Computed values

| formula | space group | case | theory | DOS within ~0.4 eV of EF [states/eV per atom] |
|---|---|---|---|---|
| Pt5Zn3 | Cmmm | neutral Zn antisite on the Pt site (site 1 of 3), 32-atom cell | DFT (r2SCAN) | 0.412 |